Computed values

theta-Al2O3 (space group C2/m), vacancy of Al next to a vacancy of O, charge +1, spin 1, on the Al site with 4 O at a mean 1.77 Å and the O site with 3 Al at a mean 1.83 Å, about C1 symmetry, nucleus: Al with 6 O at 1.82 to 1.95 Å, part of the defect, 3.57 Å from the atom with the most spin | HSE (remark: the isotropic part lacks core polarization) | principal ²⁷Al hyperfine value (smallest in size): -11.8 MHz | principal ²⁷Al hyperfine value (middle in size): -12.6 MHz | principal ²⁷Al hyperfine value (largest in size): -13.1 MHz
2H-tungsten diselenide, La atom occupying a W lattice site (La(W)) | DD-RSH-CAM | distance from the La atom to its nearest neighbour, Se (charge -3): 2.78 Å | displacement of the La atom from the lattice site (charge -3): 0.03 Å
dissociation of aqueous [Ta(HPO4)(OH)3(H2O)2] into H⁺ and [Ta(HPO4)(OH)4(H2O)]⁻, ligand, in any protonation state: phosphate | LC-ωPBE-D3(BJ)/SMD//B3LYP-D4 with no outer waters and a literature proton hydration energy (remark: the same calculation in ωB97M-V/SMD missed its lab check; the method's mean absolute error on like measurements is 4.1 log units) | pKa at 25 °C: 2.2
Si(100)-(2×1):H with one H on each dimer atom, etch step (*Si)2(*SiH)SiH + HF(g) + HF(g) → (*Si)2(*SiH)SiF + HF(g) + H2(g) (HF replacing H, with a second HF as the proton's relay), 1.18 nm² cell | transition-state theory on ωB97M-V//r2SCAN+rVV10 with a CCSD(T) cluster correction (remark: r2SCAN+rVV10 missed its lab check on barriers) | log10 of the rate constant of crossing the barrier in s⁻¹ (from the adsorbed state, 25 °C): -13.7 | log10 of the rate constant of crossing the barrier in s⁻¹ (from the adsorbed state, 250 °C): -2.9 | log10 of the rate constant of crossing the barrier in s⁻¹ (from the adsorbed state, 600 °C): 2.8
amorphous WO3 with an OH density of 4.1 nm⁻², as a model of native W oxide, reaction Ru(PhEt)(Et-chd) → C16H21Ru* + H* (by C-H scission; Ru(PhEt)(Et-chd) = (1-ethyl-1,4-cyclohexadiene)(ethylbenzene)ruthenium), 1.46 nm² cell | r2SCAN+rVV10 (remark: this method missed its lab check on barriers; a lower path may exist; one patch of a glass that a learned potential made; the path was followed in a higher electronic state) | transition-state energy (relative to the separated reactants): 0.19 eV
β-gallia, In atom occupying a Ga lattice site (In(Ga)), octahedral Ga site, neutral | HSE | on-site force constant of In (softest direction): 15.4 eV/Å² | on-site force constant of In (intermediate direction): 22.1 eV/Å² | on-site force constant of In (stiffest direction): 25.2 eV/Å²
gas-phase reaction GeH3(OEt) → GeH2(OEt) + H | ωB97M(2)//PBE0-D3(BJ) | bond dissociation enthalpy at 298 K: 349.6 kJ/mol
freestanding HfO2 membrane with (101) faces and 8 cation layers, derived from the polar oIII polymorph (Pca2_1), polar axis c, with 1 H2O taken up on each face per 36 Å² cell | PBEsol on r2SCAN+rVV10 geometries (remark: not checked against measurements) | energy of the crystal that it was cut from relative to the bulk monoclinic (P21/c) phase: 60.0 meV per cation
wurtzite AlN with Sr on 4.17% of the cation sites and Sn on 4.17% of the cation sites, stress-free, one quasi-random Al44Sr2Sn2N48 cell, uniform polarization reversal through the layered hexagonal structure | DFT-LDA (remark: not checked against measurements) | switching barrier: 232.0 meV per formula unit | energy of the reversed state relative to the start, with the dopants left in place: 7.6 meV per formula unit | spontaneous polarization (half the charge switched along c): 131.4 μC/cm²
nitrided SiO2/4H-SiC (polar faces), C atom (bonded to 1 C at 1.67 Å and 3 Si at 1.89 to 1.92 Å; 0.0 Å from the defect's centre; at the interface at the Si face (0001) of 4H-SiC) at a C dangling bond (backed by three Si, a C adatom over a second-layer C) (charge +1; at the interface at the Si face (0001) of 4H-SiC) in a stack | PBEsol ΔSCF on HSE06 geometries (remark: atoms' shifts narrowly missed their lab check; one small model of the interface) | core-level C 1s binding-energy shift (relative to the same atom without the defect): 1.59 eV | initial-state part of the C 1s shift (relative to the same atom without the defect): 1.71 eV | final-state (screening) part of the C 1s shift (relative to the same atom without the defect): -0.12 eV
film of HfO2 on nitrided-SiO2/Si(001), Si atom (bonded to 2 O at 1.64 to 1.75 Å and 2 N at 1.68 to 1.69 Å; 1.1 Å into the amorphous SiO2 from the SiO2/HfO2 interface nearest the channel's lower face) in a stack | PBEsol ΔSCF on HSE06 geometries (remark: atoms' shifts narrowly missed their lab check; one small model of the interface; a final state kept from drawing electrons into an empty level; the frozen core made Si's shifts 12% too large in test molecules; includes this model's interface dipole) | core-level Si 2p binding-energy shift (relative to the mean line inside the Si): 2.74 eV | initial-state part of the Si 2p shift (relative to the mean line inside the Si): 1.15 eV | final-state (screening) part of the Si 2p shift (relative to the mean line inside the Si): 1.59 eV
freestanding (101)-oriented rutile TiO2 (P42/mnm) film 6 cation layers thick, in-plane lattice relaxed, with areas as cut, bare | r2SCAN+rVV10 (remark: not checked against measurements) | spacing between cation layers 1 and 2 (counted from the surface, mean of both faces): 2.350 Å | spacing between cation layers 2 and 3 (counted from the surface, mean of both faces): 2.565 Å | spacing between cation layers 3 and 4 (counted from the surface, mean of both faces): 2.422 Å
Al (space group Fm-3m), in shear on (110) along [001], other stresses relaxed | r²SCAN (remark: past the first instability in r2SCAN) | strain energy (at 21% shear strain): 97.9 meV/atom | strain energy (at 24.5% shear strain): 129.1 meV/atom | strain energy (at 28% shear strain): 161.9 meV/atom | strain energy (at 31.5% shear strain): 195.4 meV/atom | strain energy (at 35% shear strain): 227.9 meV/atom
AlN(10-10) slab with a single H adsorbed on every top-layer N and a single NH2 on every top-layer Al, band of the symmetric N-H stretch of weakly hydrogen-bonded NH2 bonded to Al (4 modes per cell) at the reacting site after the step N-H* + MoO2Cl2 → N-MoO2Cl* + HCl, 0.9 nm² cell | r2SCAN+rVV10 (remark: not checked against measurements; the product may have lower forms) | infrared intensity (per cell, field normal to the surface): 12 km/mol
TaSi2 (space group P6222), Pt migration by the vacancy mechanism, on Ta's site, paired with a vacancy of Ta | RPBE on r2SCAN geometries (remark: the same calculation in r2SCAN missed its lab check; an upper bound) | activation energy of diffusion at a fixed vacancy concentration: 5.06 eV
Zr5Sn3N (space group P63/mcm), r2SCAN structure | LAK + Boltzmann transport with a constant mean free path (remark: not checked against measurements) | transverse orbital magnetoresistance Δρ/ρ (averaged over three axes, with field times mean free path at 100 T nm): 4.3 % | transverse orbital magnetoresistance Δρ/ρ (averaged over three axes, with field times mean free path at 1000 T nm): 110 % | longitudinal orbital magnetoresistance Δρ/ρ (averaged over three axes, with field times mean free path at 100 T nm): 1.7 % | longitudinal orbital magnetoresistance Δρ/ρ (averaged over three axes, with field times mean free path at 1000 T nm): 23 %